r2SCAN+rVV10 predicts that Al2GeCl8 (C2/m, #12) has an electron mass 4° off the [10−1] direction of 1.1 m0, an electron mass 29° off the ab-plane normal of 1.4 m0 and an electron effective mass along b of 2.7 m0.
r²SCAN predicts that BaSrZnGa (F-43m, #216) has a mean Bader charge on barium atoms of 1.04 e, a mean Bader charge on strontium atoms of 1.28 e, a mean Bader charge on zinc atoms of -0.92 e and a mean Bader charge on gallium atoms of -1.40 e.
HSE gives Cu2CoGaO4 (P-3m1) a calculated band gap of 2.5 eV.
r²SCAN predicts that Cs2Ti(BO3)2 (R-3m, #166) has a me* of 1.90 m0.
r²SCAN predicts that CaNi2Al9 (I4_1/amd, #141) has a Ni–Al nearest-neighbor distance of 2.53 Å, a dNN(Al–Al) of 2.59 Å and a Ca–Al nearest-neighbor distance of 3.25 Å.
r²SCAN predicts that Ba2YPdO6 (Fm-3m, #225) has an unscreened Drude ħω_p of 1.40 eV, an energy of the lowest plasmon mode of 19.96 eV, a solar-weighted absorptance of an optically thick sample of 83 %, a luminous transmittance T_lum for a 10 nm thin film of 91 % and an average interband ε₂ between 800 and 2500 nm of 1.8.
r2SCAN+U gives Ni4B2S6O25 (P-3, #147) an enthalpy of formation of -1.6 eV/atom.
r²SCAN gives Ni3CrTe4 (P-43m, #215) a G of 20.8 GPa, a Young's modulus E of 54.0 GPa, a ν of 0.29, a calculated density of 6.74 g/cm³, an incompressibility K of 43.7 GPa and a universal elastic anisotropy (AU) of 0.10.
r2SCAN+U gives CaMn2(P2O7)2 (P1, #1) a d ln M/d ln V of 0.11 and an incompressibility K of 48.7 GPa.
r²SCAN gives Ba2V2O7 (barium pyrovanadate) (P-1, #2) an energy separation ΔE to the next valence band of 0.00 eV.
r²SCAN predicts that Ba2Zn3Si4 (C2/m, #12) has an imaginary part of the interband dielectric function at 0.5 eV of 42, an imaginary part of the interband dielectric function at 0.75 eV of 23, an imaginary part of the interband dielectric function at 1 eV of 20, an imaginary part of the interband dielectric function at 1.25 eV of 21, an imaginary part of the interband dielectric function at 1.5 eV of 22 and an imaginary part of the interband dielectric function at 2 eV of 19.
r²SCAN gives BaZnIn (P6_3/mmc, #194) a principal component of the electric field gradient at the zinc site of 11.0 ×10²¹ V/m², a Zn quadrupolar asymmetry parameter ηQ of 0.00, a Zn NQCC (absolute value) of 32.5 MHz, a max. NQR freq. (Zn) of 9.76 MHz, a principal component of the electric field gradient at the indium site of 14.3 ×10²¹ V/m² and an In quadrupolar asymmetry parameter ηQ of 0.00.
r²SCAN predicts that NaCuTiO3 (Pnma) has a DOS effective mass md* of the conduction band of 5.1 m0, a Nc at 300 K of 2.9e+20 cm⁻³, an energy offset of the second conduction band from the first of 0.00 eV, a hole effective mass of 3.1 m0, a density-of-states mass md* for holes of 16 m0 and an effective density of states for holes at T = 300 K of 1.5e+21 cm⁻³.
r²SCAN predicts that LiHgPuO5 (C2/c, #15) has a cell volume per atom of 15 Å^3/atom.
r2SCAN+U predicts that K3FeF6 (Fm-3m) has an average QTAIM atomic volume of K of 20.4 Å^3, an average QTAIM atomic volume of Fe of 7.1 Å^3 and an average QTAIM atomic volume of F of 16.9 Å^3.
r2SCAN+rVV10 gives Rb2SeCl4 (I4/mmm) a me* of 0.92 m0.
r²SCAN predicts that Mg2Ga9Sn (P4/mmm) has an enthalpy of formation of 0.0 eV/atom.
r2SCAN+rVV10 shifted to the HSE06 gap predicts that Cs2Pd2RhS4 (Fmmm, #69) has a refractive index for 589 nm light polarised parallel to the a-axis of 2.50, a nb(589 nm) of 2.46 and a RI at 589 nm (along c) of 2.61.
r²SCAN gives CaYPdPt (Amm2, #38) a mean Bader charge on calcium atoms of 1.36 e, a mean Bader charge on yttrium atoms of 1.72 e, a mean Bader charge on palladium atoms of -1.32 e and a mean Bader charge on platinum atoms of -1.76 e.
r²SCAN predicts that K3Mg2F7 (I4/mmm, #139) has a DOS effective mass md* of the conduction band of 0.62 m0, a Nc at 300 K of 1.2e+19 cm⁻³, an energy offset of the second conduction band from the first of 1.67 eV, a hole effective mass of 9.0 m0, a density-of-states mass md* for holes of 10 m0 and an effective density of states for holes at T = 300 K of 8.4e+20 cm⁻³.
r²SCAN gives CaCu2SiSe4 (I-42m, #121) a mean Bader charge on calcium atoms of 1.53 e, a mean Bader charge on copper atoms of 0.40 e, a mean Bader charge on silicon atoms of 2.20 e and a mean Bader charge on selenium atoms of -1.13 e.
r²SCAN predicts that Ba4GeSb (Pnma) has a calculated band gap of 0.0 eV.
r2SCAN+SOC gives AgBr3 (R-3m, #166) a valence-band spin-splitting energy of 0.00 meV, a linear spin-splitting coefficient for holes of 0.00 eV Å, a CB spin splitting of 0.00 meV and a spin-splitting parameter α of the conduction band of 0.00 eV Å.
r²SCAN gives LaMgAg2In2 (P-3m1) an average interband ε₂ between 800 and 2500 nm of 31.